First-principles data

| Formula | Symmetry | Case | Theory | Lowest ω_opt(Γ) (< 0 if imaginary) [cm⁻¹] | ε∞ (isotropic average) | Orientationally averaged refractive index in the long-wavelength limit |
|---|---|---|---|---|---|---|
| Mg2Cd2SSe3 | P3m1, trigonal | (11-20) biaxial strain, ε = -1% | r2SCAN meta-GGA | 30.38 | 5.003 | 2.237 |